B2 CoAl in Pm-3m, #221 by DFT (LDA) → density of states within about 0.2 eV of the Fermi level 0.483 states/eV per atom, mean Fermi velocity 3.181 10⁵ m/s, shear modulus (Hill average) 123.3 GPa, Young's modulus (Hill average) 308.7 GPa, elastic constant C11 321.8 GPa, elastic constant C12 150.2 GPa; vs measured: Young's modulus 294 GPa (B2)
rock-salt ZrN, -2.25% biaxial strain in (001), no Poisson relaxation by WC → density of states within about 0.2 eV of the Fermi level 0.307 states/eV per atom, mean Fermi velocity 10.80 10⁵ m/s, energy relative to the unstrained cell 27.72 meV/atom, mean in-plane stress, positive in tension -17.91 GPa
D022-TiGa3 in I4/mmm, +0.5% biaxial strain in the (001) plane by rev-vdW-DF2 → density of states within about 0.2 eV of the Fermi level 0.380 states/eV per atom, mean Fermi velocity 5.308 10⁵ m/s, energy relative to the unstrained cell 0.524 meV/atom, mean in-plane stress, positive in tension 1.251 GPa
NbRuNiSi2 in I-4m2 by AM05 → density of states within about 0.2 eV of the Fermi level 0.547 states/eV per atom